Simulation summary

Formula, Symmetry, Theory, Bulk modulus K [GPa]
In2GaB2P5, R3m, PET-OMat-S (machine-learned potential), 79